First-principles data

| Compound | Case | Theory | Remark | Thermodynamic transition level ε(+2/0) relative to the 4H-SiC valence band maximum [eV] |
|---|---|---|---|---|
| interstitial oxygen close to the interface of SiO2 with the (11-20) face of 4H-SiC | 1.7 Å into the 4H-SiC from interface 2, bonded to 3 Si at charge +2, bonded to 1 C + 1 Si at charge -2 | HISS | one site in one model; includes a wider rearrangement of the stack; the defect moves or rebonds away from this site; not converged with the cell's size; the same calculation in HSE06 missed its lab check | 1.12 |